Simulation summary

LDA gives a neutral vacancy on the sulfur sublattice (site 4 of 4) in Ta3NbS8 [Cm] (24-atom cell, from the pure elements) (remark: doubtful: it includes the strain energy of another functional's geometry) a formation enthalpy of 2.96 eV.

SCAN predicts that a neutral vacancy on the aluminum sublattice (6-fold site) in YScAlN3 [Pm] (24-atom cell, from the pure elements) (remark: doubtful: it includes the strain energy of another functional's geometry) has a formation enthalpy of 8.28 eV.

rev-vdW-DF2 predicts that a neutral niobium antisite on the silicon site (site 1 of 3) in NbSi3C4 [R3m] (32-atom cell, from the pure elements) (remark: doubtful: it includes the strain energy of another functional's geometry) has a formation enthalpy of 1.75 eV.

revPBE gives a neutral vacancy on the oxygen sublattice (site 5 of 6) in MgZn2O3 [P3m1] (36-atom cell, from the pure elements) (remark: doubtful: it includes the strain energy of another functional's geometry) a formation enthalpy of 3.90 eV.

BLYP predicts that a neutral Ge vacancy in Sr2Ni2SiGe [Pmm2] (24-atom cell, from the pure elements) (remark: doubtful: it includes the strain energy of another functional's geometry) has a formation enthalpy of 1.42 eV.

PBEsol gives neutral interstitial tantalum in Ta2O5 [Pbam] (28-atom cell, O-rich) a formation enthalpy of 13.54 eV.

PBE+D3(BJ) predicts that a neutral vacancy on the fluorine sublattice (site 4 of 4) in β-AlF3 (24-atom cell, F-rich) (remark: doubtful: it includes the strain energy of another functional's geometry) has a formation enthalpy of 6.83 eV.

LAK predicts that a neutral Al vacancy (next to 4 As) in Al5PAs3Sb [R3m] (40-atom cell, from the pure elements) (remark: doubtful: it includes the strain energy of another functional's geometry) has a formation enthalpy of 3.63 eV.

RPBE+D3 gives neutral interstitial nitrogen in ZnSiN2 [R3m] (28-atom cell, from the pure elements) (remark: doubtful: it includes the strain energy of another functional's geometry) a formation enthalpy of 2.93 eV.

SevenNet-l3i5 (machine-learned potential) gives a neutral vacancy on the iron sublattice in cubic Laves phase HfFe2 (24-atom cell, Fe-rich) a formation enthalpy of 2.09 eV.

PBEsol predicts that neutral interstitial lithium in InGaS3 [R32] (30-atom cell, from the pure elements) has a formation enthalpy of -1.10 eV.

PBE+D3(BJ) predicts that a neutral Se vacancy (site 2 of 3) in HfSnSSe3 [P3m1] (24-atom cell, from the pure elements) has a formation enthalpy of 1.46 eV.